compound, case, theory, remark, quadrupole coupling C_Q of ¹¹⁵In [MHz]
a-InGaZnO₄ (cooling rate 3 K/ps), "In atom (bonded to 4 O and 1 H; to 6 O without the defect; 2.03 Å from the defect) at an O vacancy holding one H (charge -1; as H on metal; the missing O was bonded to 2 In and 1 Zn; nearest metals Zn at 1.4 Å, Ga at 1.5 Å, In at 2.4 Å, Zn at 2.9 Å and Zn at 3.5 Å)", HSE06 on r2SCAN geometries, "such values missed their lab check, which had only other elements; a learned potential made the glass; metals trap two of the electrons, and in HSE06 such forms are almost never as stable as charge +1", -161